1. C7H6Cl2O3S (space group P-1): r2SCAN+rVV10 distance to the next valence band 0.21 eV
2. Ca2Ir2Si (space group C2/c): r2SCAN bulk modulus 106 GPa
3. SrTiAsO (space group P63mc): r2SCAN field gradient Vzz (O) -1.93 ×10²¹ V/m², field gradient's asymmetry (O) 0.08, quadrupole coupling size (O) 1.19 MHz, highest NQR line (O) 0.358 MHz
4. Cl6Fr2KY (space group Fm-3m): r2SCAN+rVV10 electrons per atom (filled shells, K 3p) 6.0, band centre from the valence band top (filled shells, K 3p) -10.65 eV, electrons per atom (filled shells, Y 4d) 1.7, electrons per atom (filled shells, Cl 3p) 5.6, band centre from the valence band top (filled shells, Cl 3p) -0.85 eV